ordered Hg0.5Zn0.5Te [P3m1, trigonal]
functional: HSE06
calculated minimum direct band gap: 0.692 eV

GeTiO4 [Cc]
functional: GW (G0W0@r2SCAN)
remark: doubtful: the step to a band edge, which was taken from another method's bands, may not hold here
calculated minimum direct band gap: 6.999 eV

Mn2SnO4 [Cmmm]
functional: PBEsol+SOC
calculated minimum direct band gap: 0.935 eV

CuYTe2 [R3m, rhombohedral]
functional: B3LYP
calculated minimum direct band gap: 1.735 eV

B4N3P [Cm, monoclinic], ε_biax = -0.5% in the (001) plane
functional: GLLB-SC
calculated minimum direct band gap: 1.486 eV

LiAlS2 [I-42d, tetragonal]
functional: CAM-B3LYP
calculated minimum direct band gap: 7.541 eV

NbOClBr2 [C2, monoclinic]
functional: HSE06+D3(BJ)
calculated minimum direct band gap: 3.212 eV

ordered Ga0.625In0.375N [P3m1, trigonal]
functional: evGW0@PBEsol
calculated minimum direct band gap: 1.145 eV

ordered Mg0.25Hg0.75S0.75Te0.25 [Pmn21, orthorhombic], using the CdHg3S3Te cell parameters
functional: HSEsol
calculated minimum direct band gap: 1.087 eV

Mg3ZnO4 [Pm-3m], -4.5% uniaxial strain along [111], other dimensions held
functional: HSE06
calculated minimum direct band gap: 5.513 eV

MgS [P42/mnm, tetragonal]
functional: HSE06
calculated minimum direct band gap: 4.514 eV

wolframite-type ScTaO4, [010] axis strained uniaxially by -1%
functional: r2SCAN
calculated minimum direct band gap: 4.655 eV

KNaRbIrH6 [F-43m, cubic]
functional: PBEsol
calculated minimum direct band gap: 3.504 eV

RbMgP [P4/nmm]
functional: M05
calculated minimum direct band gap: 3.250 eV

MgCu2HfTe4 [I-42m, tetragonal]
functional: PBE0
calculated minimum direct band gap: 2.476 eV

thortveitite-type In2Ge2O7 [C2/m, monoclinic], +3.6% shear deformation between [100] and [010]
functional: GLLB-SC
calculated minimum direct band gap: 4.462 eV
experiment: unstrained In2Ge2O7 (C2/m): band gap 4.43 eV

GeSi5 [P2/m, monoclinic]
functional: HSE06
calculated minimum direct band gap: 1.262 eV

TiGe3C4 [P3m1], on the lattice of TiSi3C4
functional: HISS
calculated minimum direct band gap: 2.697 eV

CuPt-ordered Ga0.5Al0.5As, ε_biax = +0.75% in the (0001) plane
functional: HSE12s
calculated minimum direct band gap: 1.674 eV

Y2SiMoO8 [I-4], on the lattice of Y2GeMoO8
functional: PBEsol
calculated minimum direct band gap: 2.453 eV

CdAl4As4Se [R3m, rhombohedral]
functional: HSE06
calculated minimum direct band gap: 2.383 eV
direction-averaged hole mass mh (harmonic mean): 0.302 mₑ

Ga2In3N5 [R3m]
functional: HSE12+SOC
calculated minimum direct band gap: 1.366 eV

B2NP [P-4m2, tetragonal]
functional: DSH
calculated minimum direct band gap: 2.297 eV

SiN2 [Pa-3, cubic], [111] axis strained uniaxially by +2%
functional: HSE06
calculated minimum direct band gap: 7.101 eV

TiSnPtS6 [R3, rhombohedral], ε_biax = -2.4% in the (0001) plane
functional: HSE06+D3(BJ)
calculated minimum direct band gap: 1.928 eV
elastic strain energy: 11.87 meV per atom
mean in-plane stress σ∥ (positive = tensile): -4.113 GPa

BaGeAs2O8 [C2/m, monoclinic], ε_biax = -2% in the (001) plane
functional: HSE12s
calculated minimum direct band gap: 5.703 eV

Cd2Al2O5 [Ima2, orthorhombic]
functional: MS1
calculated minimum direct band gap: 1.290 eV

ordered Si0.25Sn0.25Ge0.5O2 [Imm2, orthorhombic]
functional: PBEsol
calculated minimum direct band gap: 1.766 eV

ScKS2 [R-3m]
functional: r2SCAN
calculated minimum direct band gap: 2.868 eV

Ba2CaPbSe4 [P2/m, monoclinic], using the Ba2CaPbTe4 cell parameters
functional: HSE06
calculated minimum direct band gap: 2.836 eV

KNaBa2Br6 [R3], -1.5% biaxial strain in the (0001) plane
functional: HSE06
calculated minimum direct band gap: 5.780 eV

CoBr3 [C2/m, monoclinic], using the RhBr3 cell parameters
functional: evGW0@r2SCAN
calculated minimum direct band gap: 2.807 eV